When a nitrogen interstitial (N_i) in wurtzite gallium mononitride (P6_3mc) (charge +2, spin 1/2, about C1 symmetry, nucleus: Ga with 4 N at 1.91 to 1.96 Å, 4.64 Å from the atom with the most spin) is calculated with r²SCAN on HSE06 geometries (remark: the isotropic part lacks core polarization; in a test radical the isotropic part was over 25% off the all-electron value), the isotropic ⁶⁹Ga hyperfine coupling a is 13.7 MHz and the axial ⁶⁹Ga hyperfine coupling b (A∥ = a + 2b) is 1.60 MHz.

When the gallium-oxygen pair (Ga_Zn–O_i) in indium gallium zinc oxide (P2/m) (Ga and Zn ordered in rows, charge 0, spin 1/2, about C1 symmetry, nucleus: Ga with 5 O at 1.88 to 1.92 Å, part of the defect, 1.88 Å from the atom with the most spin) is calculated with PBEsol on HSE06 geometries (remark: this charge is never the stable one; the isotropic part lacks core polarization), the isotropic ⁶⁹Ga hyperfine coupling a is -74.2 MHz and the axial ⁶⁹Ga hyperfine coupling b (A∥ = a + 2b) is 1.85 MHz.